First-principles data

- Si7C9 (Pmm2), at 1.5 GPa: r2SCAN density of states within about 0.4 eV of the Fermi level 0.049 states/eV per atom
- rhombohedral Sn2Si5C2Ge5 (#160), +2% uniaxial strain parallel to [0001]: PBE density of states within about 0.4 eV of the Fermi level 0.133 states/eV per atom, energy relative to the unstrained cell 4.171 meV/atom, uniaxial stress, positive in tension 3.206 GPa
- monoclinic VWSe4 (#14), NSP calculation: RPBE density of states within about 0.4 eV of the Fermi level 0.727 states/eV per atom
- trigonal Bi3Sn2Ag3Au7 (#156), under 4.5 GPa: LDA (VWN) density of states within about 0.4 eV of the Fermi level 0.346 states/eV per atom
- SrLaCuO4 (Cmmm), -2.4% biaxial strain in the (001) plane, other dimensions held: LDA+U density of states within about 0.4 eV of the Fermi level 0.253 states/eV per atom
- ZrTaW4N6 (P3m1), +1% biaxial strain in the (0001) plane: PBE density of states within about 0.4 eV of the Fermi level 0.436 states/eV per atom
- tetragonal ZrHfN2 (#129), -3.6% (110) biaxial strain: PW91 density of states within about 0.4 eV of the Fermi level 0.287 states/eV per atom
- La4B2N5 (C2/m), +1.6% uniaxial strain along [100], other dimensions held: PBEsol density of states within about 0.4 eV of the Fermi level 0.144 states/eV per atom, energy relative to the unstrained cell 3.029 meV/atom, uniaxial stress, positive in tension 4.168 GPa
- hexagonal Ru6ZrSi6 (#191): PBEsol density of states within about 0.4 eV of the Fermi level 0.870 states/eV per atom, spin polarisation near the Fermi level -0.81 %, largest spin moment on one atom 0.107 μB
- trigonal VWS4 (#164), +2% (0001) biaxial strain: PBE+D3(BJ) density of states within about 0.4 eV of the Fermi level 0.270 states/eV per atom, spin polarisation near the Fermi level -24.18 %, largest spin moment on one atom 0.749 μB, energy relative to the unstrained cell 10.49 meV/atom, mean in-plane stress, positive in tension 5.005 GPa
- orthorhombic Ti2ZrHfGe4Si4 (#21), -0.75% uniaxial strain parallel to [010]: LDA density of states within about 0.4 eV of the Fermi level 0.362 states/eV per atom
- hexagonal Al3Mn6ZrAs3 (#187), +4.5% (0001) biaxial strain: PBE density of states within about 0.4 eV of the Fermi level 0.556 states/eV per atom, spin polarisation near the Fermi level -5.40 %, largest spin moment on one atom 2.080 μB
- orthorhombic MoWNb2Se8 (#44): r2SCAN+rVV10 density of states within about 0.4 eV of the Fermi level 0.377 states/eV per atom
- monoclinic Cu5In3O4 (#8), -1% (010) biaxial strain: LDA (remark: doubtful: the average over energy may be far from the value at the Fermi level itself, and can even change the other way) density of states within about 0.4 eV of the Fermi level 0.192 states/eV per atom
- trigonal NbW3S4Se4 (#156): optB88-vdW (remark: doubtful) density of states within about 0.4 eV of the Fermi level 0.208 states/eV per atom
- PbSiCSn (P3m1): r2SCAN density of states within about 0.4 eV of the Fermi level 0.334 states/eV per atom